DFT results

[DFT-PBE] BAl7N8 in Pm: average nearest-neighbor distance at the 4-coordinate B site = 1.714 Å
[DFT-PBEsol] AuCuIn2O4 in C2/m, No. 12, -2.4% uniaxial strain along [100], other dimensions held: strain energy per atom = 9.063 meV per atom, uniaxial stress (+ tensile, − compressive) = -8.228 GPa
[PBE+U] BaFeMn2O6 in C2/m, No. 12: maximum atom-resolved spin moment = 4.290 μB
[rVV10] InGaSeTe in P-3m1, -1% biaxial strain in the (0001) plane: theoretical band gap = 0.0 eV